First-principles data

When Ag substituting for Hg (next to 4 S) in HgZn3S3Se (P3m1) (12.5% Ag) is calculated with hybrid DFT (HSE06), the calculated HOMO-LUMO energy gap ΔEHL is 0.000 eV. We ran r²SCAN+rVV10 on Ti substituting for Zr in PbZrO3 (Pbam) (1 in 8) and found that its calculated max. energy gap near EF is 3.136 eV and its calculated HOMO-LUMO energy gap ΔEHL is 3.136 eV. When the (110) surface of NbCoCuIn (F-43m) (6.5 Å film) is calculated with DFT (PBEsol), the WF is 4.55 eV. We ran DFT (r2SCAN) on a (100) slab of Sc5CO5 (C2/m) (film 9.4 angstroms in thickness) and found that its WF is 2.04 eV. When BiTb2O2 (I4/mmm) is calculated with DFT (r2SCAN), the atomic volume is 20.4 Å3/atom. We ran DFT (LDA) on a neutral vacant Al site (VAl) (site 4 of 4) in Al4GaInSb6 (P1) (24-site supercell, all Δμ = 0 relative to the elemental phases) (remark: doubtful: it includes the strain energy of another functional's geometry) and found that its E_f is 2.62 eV. We ran DFT (PBEsol) on Sb on the Sn site (SbSn) (site 1 of 2) in Sn6Ru4Gd (I-42m) (x_Sb = 8.33%) and found that its DOS near EF (about ±0.4 eV) is 0.504 states/eV per atom, its spin polarization near the Fermi level is -3.71 %, its net spin magnetic moment per cell is 14.04 μ_B and its maximum local spin moment is 6.983 μ_B. When a neutral Ti vacancy (site 3 of 5) in Ti5NbC2N4 (P3m1) (48-atom cell) is calculated with hybrid DFT (HSE06), the DOS near EF (about ±0.4 eV) is 0.257 states/eV per atom. We ran BEEF-vdW on the (110) surface of PdNi2Sn4 (C2/m) (7.8 Å film) and found that its WF is 4.66 eV. We ran hybrid DFT (HSE06) on a neutral vacant Y site (VY) (9-fold site) in Al2InY5 (Fmmm) (32-site supercell, all Δμ = 0 relative to the elemental phases) (remark: doubtful: it includes the strain energy of another functional's geometry) and found that its E_f is 2.58 eV. When ordered Mg0.25Zn0.75O (P21/m) is calculated with r²SCAN+D3(BJ), the atomic volume is 9.5 Å3/atom. When a neutral vacant Mg site (VMg) (next to 10 Mg and 2 Si) in ZnMg14Si (P-6m2) (cell size N_atoms = 32) is calculated with DFT (r2SCAN), the DOS near EF (about ±0.4 eV) is 0.380 states/eV per atom. We ran DFT (r2SCAN) on Lu substituting for Y in Y2FePt3Si4 (C222) (1 in 6) and found that its substitution energy E_sub is 0.35 eV. We ran DFT (PBEsol) on a film with its surfaces parallel to the (101) planes of Mn3N2 (approximately 11 Å thick, with Co on the outermost Mn sites) (remark: doubtful) and found that its WF is 4.87 eV. When a (100) slab of FeTi4 (I4/m) (film 14.1 angstroms in thickness) is calculated with vdW-DF-cx, the WF is 3.81 eV. When MnScSi (Pnma) is calculated with PBEsol+DMFT, the calculated E_gap is 0.00 eV. We ran DFT (r2SCAN) on P on the B site (PB) in Rh6BSn4 (P63/mmc) (1 out of 4) and found that its DOS near EF (about ±0.4 eV) is 0.274 states/eV per atom. We ran r²SCAN+SOC on the (100) surface of Ba6Mg2In (Fmmm) (9.1 Å film) (remark: doubtful: it includes the strain energy of another functional's geometry) and found that its surface energy is 0.38 J m-2. We ran r²SCAN+D3(BJ)-ATM on a (100) slab of monoclinic Lu2O3 (film 11.2 angstroms in thickness) and found that its surface energy is 1.55 J m-2. We ran r²SCAN+rVV10 on a neutral vacant O site (Va_O) (site 4 of 4) in Na2SVO4F3 (P-1) (44-site supercell, all Δμ = 0 relative to the elemental phases) (remark: doubtful: it includes the strain energy of another functional's geometry) and found that its E_f is 2.95 eV. We ran rev-vdW-DF2 on Ac4SiGeI4 (P2/m) (remark: doubtful) and found that its effective mass of electrons is 0.32 m_e. When TiHfAsP (P-3m1) is calculated with DFT (PBEsol), the formation energy from the elements is -1.22 eV per atom. We ran DFT (r2SCAN) on Y3Pt2Ag3 (P-62m) and found that its lattice parameter along the a axis is 7.412 Å, its lattice parameter c is 3.672 Å, its volumetric mass density is 9.319 g/cm3, its mean nearest-neighbour distance is 2.888 Å and its average distance from Pt to its 9 nearest neighbors is 2.916 Å. We ran hybrid DFT (HSE06) on Ge substituting for Sn in Sr2Pt4Ga3Sn (P-4m2) (1 in 4) and found that its substitution energy E_sub is -0.02 eV. When Tl on the Cd site (TlCd) (site 3 of 4) in ZnCd4MgTe6 (P3m1) (1 out of 12) is calculated with DFT (r2SCAN) (remark: doubtful), the net spin magnetic moment per cell is 0.333 μ_B and the maximum local spin moment is 0.058 μ_B. When a (100) film of CaAu2GaAl (about 8 Å thick, with Zn for the outermost Al) is calculated with MS-B86bl, the DOS near EF (about ±0.2 eV) is 0.514 states/eV per atom. We ran HSE03 on SiTe2 (P21/c) and found that its calculated smallest direct gap is 1.837 eV. We ran DFT (r2SCAN) on a (100) slab of Sc3Se2S (Immm) (film 9.4 angstroms in thickness) and found that its DOS near EF (about ±0.2 eV) is 0.658 states/eV per atom. We ran PET-MAD-S 1.6 (machine-learned potential) on Bi2Pd2TeSe (P21) and found that its formation energy from the elements is -0.38 eV per atom. When a (101) slab of Al3Pd2Nb (P4/mmm) (film 8.5 angstroms in thickness) is calculated with DFT (r2SCAN), the WF is 4.38 eV. We ran r²SCAN+rVV10 on a neutral Si interstitial (Si_i) in ordered Sn0.2Si0.8 (Imma) (cell size N_atoms = 50) and found that its calculated HOMO-LUMO energy gap ΔEHL is 0.000 eV. We ran DFT (PBEsol) on a (100) slab of Ni5Pd7 (C2/m) (film 10.9 angstroms in thickness) and found that its surface energy is 1.96 J m-2.